Calculated properties

The (101) surface plane of Br2ClTl (Pnna, No. 52) was studied in r2SCAN+rVV10, where its semilocal electron affinity equals 6.20 eV and its semilocal ionisation energy equals 7.73 eV.

Within r2SCAN+rVV10, the (11-220) surface plane of ordered Ba0.2Sr0.8O (P6_3/mmc, No. 194) is found to have a semilocal electron affinity of 0.35 eV and a semilocal ionisation energy of 3.87 eV.

Within r2SCAN+rVV10, the (110) surface plane of radium telluride (Pm-3m, No. 221) (remark: about 0.4 eV less on a face of like energy) is found to have a semilocal electron affinity of 2.49 eV and a semilocal ionisation energy of 4.02 eV.

Within r2SCAN+rVV10, the (010) surface of AgZnInTe3 (Cm) is found to have a semilocal electron affinity of 4.38 eV and a semilocal ionisation energy of 4.95 eV.

The (010) surface of PbGaF7 (C2/m) was studied in r2SCAN+rVV10, where its semilocal electron affinity equals 9.08 eV and its semilocal ionisation energy equals 11.60 eV.

Within r2SCAN+rVV10, the (0001) surface plane of I6Na2Nb (R-3, No. 148) is found to have a semilocal electron affinity of 5.49 eV and a semilocal ionisation energy of 5.66 eV.

The (100) surface plane of F20MgMo3 (C2/m, No. 12) was studied in r2SCAN+U+rVV10, where its semilocal electron affinity equals 6.49 eV and its semilocal ionisation energy equals 10.52 eV.

Within r2SCAN+rVV10, the (10-10) surface plane of B2F12Hg3 (P6_3, No. 173) is found to have a semilocal electron affinity of 6.25 eV and a semilocal ionisation energy of 8.61 eV.

Within r2SCAN+rVV10, the (100) surface plane of BaN2Ti (P2_1/c, No. 14) is found to have a semilocal electron affinity of 0.05 eV and a semilocal ionisation energy of 1.92 eV.

Within r2SCAN+rVV10, the (1-10) surface plane of ordered Cs4Ta0.5Nb0.5AsS3 (P1, No. 1) is found to have a semilocal electron affinity of 0.72 eV and a semilocal ionisation energy of 2.80 eV.

Within r2SCAN+rVV10, the (10-10) surface plane of Cu2DyLuO4 (P-3m1, No. 164) (remark: 4f levels left out) is found to have a semilocal electron affinity of 2.38 eV and a semilocal ionisation energy of 5.14 eV.

Within r2SCAN+rVV10, the (010) surface plane of AgGaTe3Zn (Cm, No. 8) is found to have a semilocal electron affinity of 4.34 eV and a semilocal ionisation energy of 4.85 eV.